First-principles data

r²SCAN run on V2MoRu3 (space group P4/mmm, tetragonal) finished: vanadium 3d occupation number per atom = 3.8, centroid of the occupied V 3d PDOS (E_F = 0) = -3.03 eV, molybdenum 4d occupation number per atom = 5.2, centroid of the occupied Mo 4d PDOS (E_F = 0) = -2.74 eV, ruthenium 4d occupation number per atom = 7.3, centroid of the occupied Ru 4d PDOS (E_F = 0) = -3.46 eV